DFT results

compound & symmetry & case & expt. & method & remark & magnetic moment per atom [μB per atom] \\
\hline
L12 Co₃Ti & - & uniaxial [111] strain of -0.75% & - & TASK & doubtful & 0.7 \\
cubic GaNiPtMn & F-43m & at a pressure of 4 GPa & - & LDA & - & 1.0 \\
C10H8Cl2CuI2N2 & P-1 & +1.5% uniaxial strain along [100], other dimensions held & - & HSE06+D3(BJ) & - & 0.0 \\
tetragonal NiPt₂Fe & P4/mmm & strained +4.5% in shear between [110] and [001] & - & r²SCAN-L & - & 1.2 \\
Fe2CoMn3 & P2/m & -1.5% biaxial strain in the (010) plane, other dimensions held & - & optB86b-vdW & - & 0.0 \\
Hf2ZrMoSe8 & C2/m & - & - & r²SCAN+rVV10 & doubtful: the cell isn't fully relaxed & 0.2 \\
monoclinic Ni₄PtFe & C2/m & strained +1.8% in shear between [001] and [010] & - & BEEF-vdW & - & 0.9 \\
tetragonal lanthanum cobalt oxide & P4/mbm & - & LaCoO3 (phase not stated): saturation moment per atom = 0.14 μB (epitaxial film under tensile strain) & PBEsol & - & 0.3 \\